DFT results

At the r2SCAN, on the structure from r2SCANh level, Ge9Si (space group I-4) shows an electronic permittivity in r2SCAN of 15.80.
At the r2SCAN, on the structure from HSEsol level, Sn₂CuNaTe₂Se (space group P6₃mc) shows an electronic permittivity in r2SCAN of 15.02.
At the r2SCAN, on the structure from HSE06 level, AgIrS2 (space group R-3m) shows an electronic permittivity in r2SCAN of 10.61.
At the r2SCAN, on the structure from HSEsol level, Sn₂In₃Au₃Pt₂Zr₅ (space group Imm2) shows an electronic permittivity in r2SCAN of 17.92.